* willemite-II Si₃N₄: PET-OMAD-S (machine-learned potential) structural energy difference relative to the P31c form 83.60 meV/atom
* TiSnTe4 (P2/m), -2% uniaxial strain along [010]: r²SCAN+D3(BJ)-ATM density of states N(E) averaged over approximately E_F ± 0.2 eV 0.366 states/eV per atom, energy relative to the unstrained structure 2.863 meV/atom, uniaxial stress (tension positive) -1.593 GPa
* F2 Ti1 (Fm3̄m): LDA (remark: doubtful: the gap is so narrow that the bands may be crossed or inverted) calculated bandgap 0.1 eV
* orthorhombic tridymite (SiO₂) (C222₁), biaxially strained by +1.5% in the (001) plane: MACE-MPA-0 (machine-learned potential) energy relative to the unstrained structure 1.452 meV/atom, average in-plane stress (σ_xx + σ_yy)/2 (tensile > 0) 0.967 GPa
* Re1 S1 Se1 (R3m): rev-vdW-DF2 mean atomic volume 19 Å³ per atom
* Cu1 Ge1 In1 Se4 (I4̄), biaxially strained by +2% in the (001) plane: HSE06 calculated bandgap 1.8 eV [expt.: unstrained Cu1 Ge1 In1 Se4 (tetragonal): band gap 1.26 eV]
* Cr4 Mg1 Mn3 O12 (Im3̄): r²SCAN maximum local spin moment 3.840 μB
* Ag1 F1 S1 Sr1 (P4/nmm), -1.2% [001] uniaxial strain: PBEsol (remark: doubtful) mean electronic dielectric constant ε_∞ 5.354, n_∞ (orientational average) 2.314